DFT-r2SCAN gives triclinic GaNa₆P₃ [P1̄, triclinic] a per-atom electron population of the occupied Ga(4s) states of 1.1, a VBM-referenced center of mass of the occupied Ga 4s partial DOS of -6.69 eV, a per-atom electron population of the occupied Ga(4p) states of 2.0, a per-atom electron population of the occupied P(3p) states of 4.5 and a VBM-referenced center of mass of the occupied P 3p partial DOS of -1.14 eV.
DFT-r2SCAN predicts that tetragonal Ir₂RhSc₃ [P4/mmm, tetragonal] (remark: metallic, and in good metals electrons carry most of the heat) has a Pugh's ductility index (B/G) of 2.33, a longitudinal sound velocity of 5.07 km/s, a transverse speed of sound of 2.65 km/s, an average speed of sound of 2.97 km/s, a characteristic Debye temperature Θ of 346 K and a minimum lattice thermal conductivity of 0.89 W/mK.